Computed values

ZrSeTe (F-43m)
functional: DFT-PBEsol
remark: without LO-TO splitting
top optical phonon: 231 cm-1

Ni₁₀MoCr (I4/mmm)
functional: r²SCAN+rVV10
remark: doubtful: it includes the strain energy of another functional's geometry
energy of formation: 0.04 eV/atom

CsKPdGe2 (P-6m2)
functional: rev-vdW-DF2
shear modulus (Hill average): 6.95 GPa
Young's modulus (Hill average): 18.36 GPa
Poisson's ratio (Hill average): 0.321

Ag₄CdCa (F-43m)
functional: MACE-MPA-0 (machine-learned potential)
remark: without LO-TO splitting
top optical phonon: 197 cm-1